At the HSE06 hybrid DFT level, the point defect W$_{i}$ in hexagonal GaN (charge +1, spin 1/2, about Cs symmetry, nucleus: Ga with 4 N at 1.93 to 1.95 Å, 4.96 Å from the atom with the most spin, mean of 2 alike) (remark: the isotropic part lacks core polarization) shows an isotropic hf interaction constant a of ⁶⁹Ga of 8.45 MHz and an axial hyperfine coupling constant b of ⁶⁹Ga (with A∥ = a + 2b) of 0.75 MHz.